Calculations on As replacing In in zinc-blende InP (charge +1, 1 unpaired electron) with HSE06 (partly with r2SCAN force constants) + T-matrix (remark: not checked against measurements; the defect's scattering is probably a little low; a charged defect's resonance can depend on the cell's size; leaves out scattering by the defect's spin or reorientation; from a small supercell, whose images affect the defect strongly) yield a lowest-lying phonon scattering resonance frequency, phase-shift derived, sharp or broad of 3.0 THz. With HSE06 (partly with r2SCAN force constants) + T-matrix, we obtain for Bi replacing Si in β-Si3N4 (charge -1, Bi relaxed off the site, like an interstitial beside a vacancy) (remark: not checked against measurements; the defect's scattering is probably a little low; a charged defect's resonance can depend on the cell's size; this method makes the pure crystal's conductivity far too high) a lowest-lying phonon scattering resonance frequency, phase-shift derived, sharp or broad of 2.4 THz. With HSE06 (partly with r2SCAN force constants) + T-matrix, we obtain for the arsenic monovacancy (V_As) in zinc-blende InAs (charge +3) (remark: not checked against measurements; the defect's scattering is probably a little low; a charged defect's resonance can depend on the cell's size; a lower structure may have been missed; this charge state may not be the stable one) a lowest-lying phonon scattering resonance frequency, phase-shift derived, sharp or broad of 1.6 THz. Calculations on C on Ge's site in diamond-cubic Ge (Fd-3m) (neutral) with HSE06 (partly with r2SCAN force constants) + T-matrix (remark: not checked against measurements) yield a lowest-lying phonon scattering resonance frequency, phase-shift derived, sharp or broad of 3.9 THz. With r2SCAN + T-matrix, we obtain for Fe replacing Al in wurtzite AlN (neutral, 5 unpaired electrons) (remark: not checked against measurements; leaves out scattering by the defect's spin or reorientation) a lowest-lying phonon scattering resonance frequency, phase-shift derived, sharp or broad of 6.1 THz. Calculations on Sr replacing Ga in GaInZnO4 (R3m) (ordered model, charge -1) with HSE06 (partly with r2SCAN force constants) + T-matrix (remark: not checked against measurements; the defect's scattering is probably a little low; a charged defect's resonance can depend on the cell's size; the real, disordered material conducts heat much less well) yield a lowest-lying phonon scattering resonance frequency, phase-shift derived, sharp or broad of 2.1 THz. Calculations on interstitial Ni in cubic diamond (C) (charge +1, 1 unpaired electron) with r2SCAN + T-matrix (remark: not checked against measurements; leaves out scattering by the defect's spin or reorientation; rough, as its electronic state depends on the k-points; rough, as an atom is too loosely held to be harmonic) yield a lowest-lying phonon scattering resonance frequency, phase-shift derived, sharp or broad of 1.2 THz. With r2SCAN + T-matrix, we obtain for As replacing C in 3C-SiC (charge +1) (remark: not checked against measurements; the defect's scattering is probably a little low; a charged defect's resonance can depend on the cell's size) a lowest-lying phonon scattering resonance frequency, phase-shift derived, sharp or broad of 5.6 THz.